Computed values

## NaTiO(PO4) (space group P21/c)
r²SCAN results
electron occupation of the 3d subshell per titanium atom: 1.9
occupied Ti 3d band center relative to the valence band maximum: -2.82 eV
electron occupation of the 3p subshell per phosphorus atom: 1.0
occupied P 3p band center relative to the valence band maximum: -5.04 eV
electron occupation of the 2p subshell per oxygen atom: 5.0
occupied O 2p band center relative to the valence band maximum: -2.38 eV

## orthorhombic MgAu2Sn (space group Cmcm, #63)
r²SCAN results
elastic constant C44: 8.9 GPa
elastic constant C55: 37.5 GPa
elastic constant C66: 23.3 GPa

## orthorhombic CsMnTiOF5 (space group Imma, #74)
HSE results
theoretical minimum direct band gap: 3.41 eV

## rhombohedral BiMg2InO6 (space group R3, #146)
HSE results
theoretical minimum direct band gap: 2.66 eV
theoretical electronic band gap Eg with SOC included: 2.62 eV
theoretical lowest direct bandgap including spin-orbit interaction: 2.68 eV